DFT results

## HfCp(NMe2)3 adsorbed on amorphous SiO2 with 4.1 F per nm², non-dissociative adsorption, θ = 0.69 nm⁻²
ωB97M-V//r2SCAN+rVV10 results
remark: not checked against measurements; one small patch, and a learned potential made the glass; the surface is metastable, as it has a lower form
adsorption energy, defined as E(adsorbate/surface) − E(surface) − E(free adsorbate): -1.30 eV

## Ti(NMe2)4 adsorbed on Si(100)-(2×1), with one OH and one H on each dimer, and every OH on the same side of the row, non-dissociative adsorption, θ = 0.85 nm⁻²
RPBE-D3//r2SCAN+rVV10 results
remark: not checked against measurements
adsorption energy, defined as E(adsorbate/surface) − E(surface) − E(free adsorbate): -0.85 eV